| Formula | Symmetry | Method | Distance to the next valence band [eV] |
|---|---|---|---|
| AgCd2GaS4 | Pmn21 | r2SCAN | 0.02 |
| C7H9N | Fdd2, orthorhombic | r2SCAN+rVV10 | 0.00 |
| La3CoWO6S3 | P6_3/m, hexagonal | r2SCAN | 0.04 |
| C10H19N2O4P | P2_1, monoclinic | r2SCAN+rVV10 | 0.00 |
| RbH3Te | Pnnm, orthorhombic | r2SCAN | 0.00 |
| C24H20BrNO3 | P1, triclinic | r2SCAN+rVV10 | 0.00 |
| Rb2NaBiCl6 | P2_1/c, monoclinic | r2SCAN+rVV10 | 0.00 |
| TlUVO6 | C2 | r2SCAN | 0.48 |
| HgBeS2 | P-4m2, tetragonal | r2SCAN | 0.00 |
| RbMgHF2 | P4/mmm, tetragonal | r2SCAN | 2.86 |
| Ba9Ca3Mo4N16 | P2_1, monoclinic | r2SCAN | 0.00 |
| K2HfWO6 | Fm-3m | r2SCAN | 0.00 |
| Rb2U3O8(TeO3)2 | P-1 | r2SCAN | 0.30 |
| C4H4CdN4O6 | P2_1/c, monoclinic | r2SCAN+rVV10 | 0.00 |
| Ca6Ge2O | P2_1/c, monoclinic | r2SCAN | 0.00 |
| C6H14N8O2 | C2/c, monoclinic | r2SCAN+rVV10 | 0.00 |
| FrAg3S2 | P-3m1, trigonal | r2SCAN+rVV10 | 0.00 |
| Cs3Lu2Cl9 | R-3c | r2SCAN+rVV10 | 0.00 |
| ZnAu2F8 | P4/mcc, tetragonal | r2SCAN | 0.00 |
| Sr2NdPaS6 | P21/c | r2SCAN+rVV10 | 0.00 |
| KGaTi2O6 | C2/c, monoclinic | r2SCAN | 0.00 |
| orthorhombic PbBr2 | - | r2SCAN+rVV10 | 0.00 |
| Ho2O2(CN2) | P-3m1, trigonal | r2SCAN | 0.00 |
| NaErSe2 | R-3m, rhombohedral | r2SCAN | 0.00 |